Computed values

Compound  Space group  Method  Energy of the lowest plasmon for the best-conducting or the mean polarisation [eV]
KBa₃Bi₄O₁₂  No. 111  r2SCAN+rVV10, for the best-conducting or the mean polarisation  1.79